At the derived from HSE06, and from the study of self-trapping (r²SCAN+rVV10, with the carrier's self-interaction removed) level, Cs3Cu2I5 in Pnma shows a computed band gap less the depth of the self-trapped hole's level of 3.13 eV.

According to derived from HSE06, and from the study of self-trapping (r²SCAN, with the carrier's self-interaction removed), CsRb2BiV2O8 in P-3m1 has a computed band gap less the depth of the self-trapped hole's level of 2.85 eV.

At the derived from HSE06, and from the study of self-trapping (r²SCAN, with the carrier's self-interaction removed) level, ErO4V in I4_1/a (remark: 4f levels left out) shows a computed band gap less the depth of the self-trapped hole's level of 3.21 eV.